Calculated properties

Q: What does PBE0-D3(BJ) on r2SCAN+rVV10 geometries give for one CO2 molecule in amorphous SiO$_2$ with one OH group per six Si atoms (Si$_{36}$O$_{75}$H$_6$ model) (energetically preferred site in one glass model, centered 3.02 Å from the nearest atom of the unperturbed network, closest approach O–O at 2.99 Å) (remark: not checked against measurements; the glass is a bond-switching model)?
A: The solution energy (from the free gas, negative if bound) is -0.46 eV.

Task: estimate the harmonic transition-state theory on optB88-vdW//rev-vdW-DF2 result for the reaction CH3CHO* → CH3CO* + H* on Ru(0001) (remark: the same calculation in rev-vdW-DF2 missed its lab check on barriers).
Answer: log10 of the forward rate constant in s⁻¹ (200 °C) 12.8, log10 of the forward rate constant in s⁻¹ (300 °C) 12.9, log10 of the forward rate constant in s⁻¹ (400 °C) 13.0, log10 of the backward rate constant in s⁻¹ (300 °C, per site at unit coverages) 6.4 and log10 of the reaction probability per collision from the gas (300 °C) 0.0

Task: estimate the r2SCAN on HSE06 geometries result for a pair made of Mg replacing In and a vacant In site in bixbyite In$_2$O$_3$ (charge 0, spin 1, on the In site with 6 O at a mean 2.18 Å and the In site with 6 O at a mean 2.19 Å, about C1 symmetry, nucleus: O with 1 O at 1.21 Å, with the most spin).
Answer: quadrupole coupling eQVzz/h of ¹⁷O -9.50 MHz and net spin on the atom (in its Voronoi cell) 0.915 electrons

Task: estimate the r2SCAN+SOC + Boltzmann transport with a constant mean free path result for Na$_2$In (C222$_1$) (r2SCAN-optimized geometry with lattice parameters a < c < b) (remark: the same calculation in r2SCAN missed its lab check; its Fermi surface is small, so slight doping could change this greatly).
Answer: apparent carrier density from the size of the mean Hall coefficient at 295 K 0.0296 ×10²² cm⁻³ and Hall mobility at 295 K per nm of mean free path 6.89 cm²/(V s)

Task: estimate the HSE06 (partly with r2SCAN force constants) + T-matrix and Boltzmann transport result for interstitial Mn in diamond (C) (net charge +1 per defect, number density 1 x 10^20/cm^3, scattering by free charge carriers excluded) (remark: the same calculation in r2SCAN missed its lab check on dopants that give free carriers; from a small supercell, whose images affect the defect strongly).
Answer: mean phonon-defect scattering rate (4 THz) 19 ns⁻¹, mean phonon-defect scattering rate (6 THz) 820 ns⁻¹, mean phonon-defect scattering rate (8 THz) 270 ns⁻¹, mean phonon-defect scattering rate (12 THz) 300 ns⁻¹, mean phonon-defect scattering rate (16 THz) 210 ns⁻¹ and mean phonon-defect scattering rate (24 THz) 190 ns⁻¹

Task: estimate the LAK on r2SCAN geometries result for a Zn atom (bonded to 4 O at 1.89 to 2.05 Å) (the lower in coupling of 2 such) in low-density amorphous structure of InGaZnO$_4$ at 4.75 grams per cubic centimetre (quenched sample no. 5, free of defects) (remark: such values missed their lab check; a learned potential made the glass).
Answer: quadrupole coupling C_Q of ⁶⁷Zn -23.5 MHz

Task: estimate the ωB97M-V//r2SCAN+rVV10 result for the ligand transfer F* + SiCl2(CH3)2 → Cl* + SiFCl(CH3)2, which hands Cl to a top Y atom (originally bonded to 8 F) on YF$_3$(010) (A = 1.66 nm² per surface cell) (remark: not checked against measurements).
Answer: adsorption energy before reaction (negative if bound) -0.62 eV, reaction energy (from the separated reactants to the separated products) -0.37 eV, reaction energy (from the separated reactants to the adsorbed products, before desorption) -1.14 eV and desorption energy of the gaseous product 0.77 eV

Q: What does ωB97X-D3(BJ) give for the reactant complex for WCl$_5$ + B(OH)(OSiH$_3$)$_2$ → W(OB(OSiH$_3$)$_2$)Cl$_4$ + HCl in the gas phase (doublet; second reactant: a molecular model of boron's hydroxyl; surface modeled: silica)?
A: The entropy at 298 K and 1 bar relative to the separated reactants is -170.2 J/(mol K), the total Hirshfeld charge on the first reactant's atoms is -0.15 e and the net spin population on the first reactant's atoms is 0.98.

Task: estimate the RPBE ΔSCF on r2SCAN+rVV10 geometries result for a surface W atom (bonded to 10 W, and to Cl of the adsorbate; level with the adsorbate-free surface's top heavy atom; one of 3 alike) beside reacted SiMe3Cl (split into C3H9Si (on W) and Cl (on W)) on clean W(110) (0.88 nm⁻² coverage) (remark: its lab check passed, but had no case like this; other products may be lower).
Answer: core-level W 4f7/2 binding energy (from the Fermi level, calibrated to one measured line) 31.24 eV and core-level W 4f7/2 binding-energy shift (relative to the substrate's own line) -0.16 eV

Task: estimate the ωB97M-V/SMD//B3LYP-D4 result for aqueous-phase scission of the germanium–oxygen bond in GeCl$_3$-OGeH$_3$ (a molecular model for GeO$_2$) by the OH⁻ ion (1 M etchant, 3 more waters treated explicitly, associative channel) (remark: this method missed its lab check).
Answer: Gibbs energy of the reactant complex relative to the separated reactants (25 °C) 36.9 kJ/mol, Gibbs energy of the first transition state relative to the separated reactants (Ge-O forms and H transfer, 25 °C) 43.7 kJ/mol, Gibbs energy of the first intermediate relative to the separated reactants (adduct, 25 °C) -65.0 kJ/mol, Gibbs energy of the second transition state relative to the separated reactants (Ge-O forms, 25 °C) -42.2 kJ/mol, Gibbs energy of the second intermediate relative to the separated reactants (adduct, 25 °C) -48.6 kJ/mol and Gibbs energy of the third transition state relative to the separated reactants (2 H transfers, 25 °C) -16.3 kJ/mol

Q: What does DFT-r2SCAN give for an O atom (bonded to 1 In, 2 Ga and 1 Zn; 3.39 Å from the defect) at an O vacancy holding one H (charge -1; as H on metal; the missing O was bonded to 2 In and 1 Ga; nearest metals In at 1.9 Å, In at 2.1 Å, Ga at 2.9 Å, In at 3.1 Å and Ga at 3.2 Å) in non-crystalline In–Ga–Zn oxide with [In]:[Ga]:[Zn] = 4:2:3 (remark: such values missed their lab check; a learned potential made the glass; it may ionize in a larger cell; metals trap two of the electrons, and in HSE06 such forms are almost never as stable as charge +1; includes a lasting rearrangement of the glass)?
A: The quadrupole coupling C_Q of ¹⁷O is 1.82 MHz and the field-gradient asymmetry η is 0.77.

Task: estimate the DFT-HSE06 result for the peroxide state of self-trapped holes (charge +2) in amorphous In-Zn oxide with cation ratio In:Zn = 1:3 (location: within a few Å of O (VBM site), original bonds: Zn 1.91 Å, Zn 1.93 Å, Zn 1.97 Å, Zn 2.18 Å) (remark: a learned potential made the glass; not checked against measurements, and a related check on crystals missed; a single hole may be bound too weakly; one site in one model).
Answer: effective correlation energy U -0.78 eV

Task: estimate the rev-vdW-DF2 result for the reaction Al(C2H5)2(acac)* → Al(C2H5)(acac)* + C2H5* on Al/Sc-terminated Al3Sc(111) (acac: acetylacetonate).
Answer: Al-C distance in the transition state (breaking bond) 2.73 Å, magnitude of the transition state's imaginary frequency (rigid slab) 260 cm-1, net Bader charge on the adsorbate in the transition state -2.21 e and zero-point correction to the forward barrier -0.05 eV

Task: estimate the RPBE//r2SCAN+rVV10 result for the etch step *PtCl2 + *Cl → PtCl3(g) (the Pt is an adatom, and takes Cl from the terrace) on Pt(111) at a terrace loading of 0.9 Cl/nm² (A = 1.07 nm² per surface cell) (remark: not checked against measurements; its electronic state is in doubt).
Answer: reaction energy (to the adsorbed products, before desorption) -0.39 eV

Q: What does RPBE//r2SCAN+rVV10 give for the etch step (*O)3Hf(OH) + HF(g) + H2O(g) → (*O)3HfF + H2O(g) + H2O(g) (HF replacing OH, with H2O as the proton's relay; Hf in place of the reacting Si atom) on α-cristobalite SiO$_2$ cut along the (101) plane and hydroxylated to 4.9 Q³ Si–OH groups per nm² (1.63 nm² slab model) (remark: r2SCAN+rVV10 missed its lab check on barriers; a barrierless path may exist; the saddle may be that of another motion)?
A: The activation barrier (from an intermediate) is 0.43 eV, the transition-state energy (relative to the separated reactants) is -1.11 eV, the reverse barrier (from an intermediate) is 0.85 eV and the overall barrier (largest rise from any state to a later one, desorption included) is 0.88 eV.

Q: What does harmonic transition-state theory on rev-vdW-DF2 give for the reaction Ti(N(CH3)2)N* → TiN* + N(CH3)2* on N/Ti-terminated TiN(100) (remark: this method missed its lab check on barriers)?
A: The log10 of the forward rate constant in s⁻¹ (200 °C) is -6.6, the log10 of the forward rate constant in s⁻¹ (300 °C) is -3.2, the log10 of the forward rate constant in s⁻¹ (400 °C) is -0.8 and the log10 of the backward rate constant in s⁻¹ (300 °C, per site at unit coverages) is 6.9.